Simulation summary

1. V3Zn6Al2Ga (space group C2/m, #12), -2.25% (001) biaxial strain: HSE06 average volume per atom 13 A^3/atom
2. BaAl2H2 (space group P-3m1, #164): PBEsol (remark: doubtful) e-ph resistivity at room temperature (I ∥ ab) 24.68 uOhm cm, c-axis electron-phonon resistivity at room temperature 33.02 uOhm cm, EPC constant λ 0.073, electronic mean free path at room temperature 40.36 nm
3. Sc2AlN3 (space group P-3m1, #164), -1.5% biaxial (0001) strain at constant perpendicular cell length: HSEsol calculated smallest valence-to-conduction band gap at the same k-point 2.905 eV, strain energy per atom 9.465 meV atom⁻¹, average of the two in-plane principal stresses (tension taken as positive) -9.970 GPa
4. LuScTi4Co6 (space group I4/mmm), at 2.5 GPa: rVV10 magnetic moment per atom 0.3 Bohr magnetons per atom
5. NaLiCdO2 (space group P3m1), +1.5% biaxial strain in the (11-20) plane: PBEsol (remark: doubtful) static relative permittivity 11
6. BiSb7 (space group R3m, #160): HSE06 VRH shear modulus G 24.30 GPa, VRH Young's modulus 59.52 GPa, frequency of the highest optical mode at Γ in the computed cell 165.1 1/cm, enthalpy of mixing ΔH_mix with respect to pure R-3m bismuth and R-3m antimony 1.827 meV atom⁻¹, Hill-averaged Poisson ratio 0.225, longitudinal sound velocity vl (polycrystalline) 3.150 km s⁻¹
7. HfMnCoGe (space group F-43m, #216): r²SCAN+rVV10 average volume per atom 13 A^3/atom
8. MgAu2SnSSe3 (space group Cm): r²SCAN mean Au-site bond distance (CN = 4) 2.645 Å